Simulation summary

ζ-Fe2N-type CW2, dilute strontium-for-tungsten substitution | r²SCAN | dissolution enthalpy under solute-saturated conditions: 3.69 eV | misfit volume ΔV: 10.9 Å³ per solute atom
ordered Ga0.25Al0.75N (P-43m), (110) surface, GaAlN2 termination above Al2N2, from the bulk band edges | HSE | IP: 6.86 eV
ordered GeTe0.5Se0.5 (R3m), fluorine-for-selenium substitution | r2SCAN+rVV10 with HSE06 band edges | (+/0) CTL above the VBM: 0.04 eV | (+/0) CTL below the CBM: 0.42 eV | (0/-) CTL above the VBM: 0.18 eV | (0/-) CTL below the CBM: 0.27 eV
monoclinic CuMnO2 | r2SCAN+U | shortest Cu–O bond length: 1.82 angstrom | shortest Mn–O bond length: 1.94 angstrom
diamond cubic Si, hydrogen–oxygen complex (H_i–O_i) | r²SCAN | (+/-) CTL above the VBM: 0.48 eV
pectolite (Ca2HNaO9Si3), lithium-for-calcium substitution, lattice site 2i, frac. coords [0.36, 0.42, 0.15] | r2SCAN with HSE06 band edges (remark: further charges may be stable) | FWHM at 300 K of the luminescence from electron capture by a centre of charge 0: 0.84 eV
Cu2O7Sr4 (P21/c), promethium-for-strontium substitution, 4e Wyckoff site, (x, y, z) = (0.29, 0.22, 0.21) | HSE (remark: further charges may be stable; 4f levels left out) | (+/0) CTL above the VBM: 1.61 eV | (+/0) CTL below the CBM: 0.57 eV
α-AgMgSb | r2SCAN with HSE06 band edges | Fermi-level limit for hole doping measured upward from the top of the valence band: -0.26 eV | n-type doping limit below the CBM: 0.11 eV